Calculated properties

Mn5CoZn4 [P4/mmm] / PET-OMat-S (machine-learned potential) (remark: doubtful: it relaxed to a cell whose proportions differ from the given one's by over 8%; without LO-TO splitting) / top zone-centre optical mode: 255 cm-1
Al4 Lu1 Pd5 [#123] / PET-OMat-S (machine-learned potential) (remark: without LO-TO splitting) / top zone-centre optical mode: 307 cm-1
Ge2 La1 Pt1 Si1 [#107] / PBEsol (remark: without LO-TO splitting) / top zone-centre optical mode: 371 cm-1
Cr1 Ge1 Zr1 [#139] / MACE-MPA-0 (machine-learned potential) (remark: not the ground state; without LO-TO splitting) / top zone-centre optical mode: 265 cm-1
Ge4 Ni2 Ru1 [#166] / PET-OMat-S (machine-learned potential) (remark: without LO-TO splitting) / top zone-centre optical mode: 243 cm-1
Fe2 Ni1 Pd3 [#12] / MACE-MPA-0 (machine-learned potential) (remark: without LO-TO splitting) / top zone-centre optical mode: 216 cm-1
CdRu2P [Cmcm] / MACE-MPA-0 (machine-learned potential) (remark: doubtful: it relaxed to a cell whose proportions differ from the given one's by over 8%; without LO-TO splitting) / top zone-centre optical mode: 468 cm-1
Au1 Pb1 Y1 [#194] / PBEsol (remark: without LO-TO splitting) / top zone-centre optical mode: 180 cm-1
Ba2 Pd2 Pt2 Sb3 [#119] / PET-MAD-S 1.6 (machine-learned potential) (remark: without LO-TO splitting) / top zone-centre optical mode: 193 cm-1
Cu7 In1 [#225] / HSE06 (remark: without LO-TO splitting) / top zone-centre optical mode: 241 cm-1
dhcp Al [#194], (0001) plane strained biaxially by +2.25%, remaining dimensions unchanged / r²SCAN (remark: without LO-TO splitting) / top zone-centre optical mode: 328 cm-1
Ni1 Pd3 [#65] / PET-OMat-S (machine-learned potential) (remark: without LO-TO splitting) / top zone-centre optical mode: 249 cm-1
V3 W5 [#229] / MACE-MPA-0 (machine-learned potential) (remark: without LO-TO splitting) / top zone-centre optical mode: 284 cm-1
BAl3P2As2 [Cmm2] / PBEsol (remark: without LO-TO splitting) / top zone-centre optical mode: 566 cm-1
Y3Ru2Al [P4/mmm] / r²SCAN (remark: without LO-TO splitting) / top zone-centre optical mode: 243 cm-1
Pb1 S2 [#129], lattice parameters set to NpS<sub>2</sub> values / PET-OMat-S (machine-learned potential) (remark: without LO-TO splitting) / top zone-centre optical mode: 252 cm-1
C10H8N2S [P-1], at 4.5 GPa / r2SCAN+D3(BJ) (remark: without LO-TO splitting) / top zone-centre optical mode: 3277 cm-1
B1 Cu1 S1 Se1 [#9] / PBEsol (remark: without LO-TO splitting) / top zone-centre optical mode: 639 cm-1
Co1 Cu1 Pt1 Ti1 [#47] / MACE-MPA-0 (machine-learned potential) (remark: without LO-TO splitting) / top zone-centre optical mode: 265 cm-1
Bi1 Pb2 Sb1 Te5 [#1] / PET-MAD-S 1.6 (machine-learned potential) (remark: without LO-TO splitting) / top zone-centre optical mode: 142 cm-1
Ag4 Cu1 Zn4 [#139] / MACE-MPA-0 (machine-learned potential) (remark: without LO-TO splitting) / top zone-centre optical mode: 160 cm-1
Cu1 Fe1 Ir6 [#123] / PET-OMat-S (machine-learned potential) (remark: without LO-TO splitting) / top zone-centre optical mode: 233 cm-1
Ga1 Li2 Rh1 [#216] / rev-vdW-DF2 (remark: without LO-TO splitting) / top zone-centre optical mode: 436 cm-1
Cl1 Mo1 O3 Rb1 [#11] / MACE-MPA-0 (machine-learned potential) (remark: without LO-TO splitting) / top zone-centre optical mode: 929 cm-1